First-principles data

| formula | symmetry | system | theory | workfunction [eV] |
|---|---|---|---|---|
| YGe | Pnma | (100) slab, 15.8 Å film | DFT (LDA) | 2.7 |